First-principles data

Calculations on orthorhombic Al2NP (Pmc21, orthorhombic) (uniaxial [010] strain of -1.5%) with HSE06 hybrid DFT yield a computed smallest direct gap of 1.699 eV.
With PET-OMat-S (machine-learned potential), we obtain for tetragonal InN3Sc2 (I-4m2, tetragonal) (remark: without LO-TO splitting) a highest zone-center phonon of 604 cm⁻¹.
Calculations on tetragonal GdNSn (P4/nmm, tetragonal) (under an applied pressure of 0.5 GPa) with HSE06 hybrid DFT yield a magnetic moment of 2.19 μB per atom.
Calculations on trigonal HfS4Sn (P3m1, trigonal) (uniaxial [1-100] strain of +3%) with SCAN0 yield a computed band gap of 2.82 eV.
With r2SCAN meta-GGA, we obtain for InB3As2Sb2 (C2) a density of 5.862 g/cm³, a mean distance to the nearest neighbour of 2.218 Å, a lattice constant a of 11.76 Å, a lattice constant b of 5.380 Å, a lattice constant c of 5.391 Å and a β of the conventional cell of 116.1 °.
Calculations on tetragonal Al6As5P (P-4m2, tetragonal) with DFT (PBEsol) (remark: without LO-TO splitting) yield a highest zone-center phonon of 429 cm⁻¹.
With MS-PBEl, we obtain for YTeH (P-6m2) a computed smallest direct gap of 1.839 eV.
With PET-MAD-S 1.6 (machine-learned potential), we obtain for Ba4H4At3Cl (I4mm) a volume of 30.6 Å³ per atom.
Calculations on rhombohedral Pb3Se4Sn (R-3m, rhombohedral) (-2% equibiaxial strain in (0001)) with HISS yield a computed band gap of 0.17 eV.
With r2SCAN meta-GGA, we obtain for tetragonal BrClO2Sr2Zn (I4mm, tetragonal) an electron effective mass of 0.37 electron masses.
With PET-OMAD-S (machine-learned potential), we obtain for hexagonal GaGeZn2Zr2 (P-6m2, hexagonal) an elastic constant C44 of 83.55 GPa, a Poisson's ratio (Hill average) of 0.259, a longitudinal speed of sound in a polycrystal of 5.179 km/s, a transverse speed of sound in a polycrystal of 2.952 km/s and an elastic Debye temperature of 382.4 K.
Calculations on Zr5TiSn2 (I4/mmm) with TM yield a volume of 21.2 Å³ per atom.